Computed values

[optB88-vdW//rev-vdW-DF2] SiHN(CH3)2 adsorbed on Si-terminated Mo3Si(110) (remark: the same calculation in rev-vdW-DF2 missed its lab check; some starts fell apart, so it may be short-lived): formation energy referenced to gas-phase CH4, NH3, SiH4 and H2 = 0.15 eV
[DFT (LDA)] rutile TiO2 with 2 Sc for Ti and 1 W for Ti in 8 formula units, lowest arrangement found, stress-free, space group Imm2, the ideal rutile cell's axes a ≤ b (remark: not checked against measurements; the cell is polar, so this may be a frozen ferroelectric's response; undoped rutile TiO2 comes out much too soft; includes local shifts around the defects): ionic polarisation using formal charges = 2.7 μC cm⁻²
[DFT-r2SCAN] amorphous Ga2O3, Ga atom (with a share of the trapped electrons; neighbours O at 1.89, 1.94 and 1.95 Å; nearest metal Ga at 2.49 Å; 1.63 Å from the defect) at an O vacancy holding one H (charge -1; as H on metal; the missing O was bonded to 3 Ga; nearest metals Ga at 1.6 Å, Ga at 1.6 Å, Ga at 2.1 Å, Ga at 3.3 Å and Ga at 3.4 Å) (remark: not checked against measurements; a learned potential made the glass; metals trap two of the electrons, and in HSE06 such forms are almost never as stable as charge +1; without the cell's charged background, about 0.2 eV higher per unit of positive charge; with the core hole its sign may differ): initial-state Ga 1s binding energy relative to the average for gallium in the defect-free film = 0.28 eV, Ga 1s BE shift (initial state only, same atom, defective minus pristine) = -0.01 eV
[DFT-PBEsol] ZnTe (F-43m): Zn self-force constant (same in all directions) = 5.5 eV/Å²
[ωB97M-V/C-PCM//B3LYP-D4 with no outer waters] [Ti(H2O)6]³⁺(aq) + F⁻(aq) ⇌ [TiF(H2O)5]²⁺(aq) + H2O (remark: the same calculation in ωB97M-V/SMD missed its lab check): log10 of the stability constant at 25 °C = 32.9
[HISS] H_i near the a-Al2O3/a-SiO2 interface, amorphous SiO2 layer, 0.3 Å away from interface 2, bonded to 1 oxygen when the charge is +1 and to 1 aluminum when it is -1 (remark: one site in one model; the H stays a proton, with its electrons on the stack's own atoms; the same calculation in HSE06 missed its lab check): effective correlation energy U_eff at charge state 0 = -2.74 eV
[optB88-vdW//rev-vdW-DF2] the reaction CH3C(CH3)CH3* → CH3C(CH2)CH3* + H* on Al-terminated RuAl(100) (remark: the same calculation in rev-vdW-DF2 missed its lab check): ETS − EIS, with the adsorbed reactant as initial state = 1.39 eV
[r²SCAN+rVV10] wurtzite Zn0.67Mg0.33O with Hf on 4.17% of the cation sites and compensating vacancies on 4.17% of the cation sites, stress-free, one quasi-random Zn28Mg16Hf2O48 cell: average Born dynamical charge of O transverse to the c axis = -1.96 e, mean Born effective charge of oxygen parallel to the c axis = -2.07 e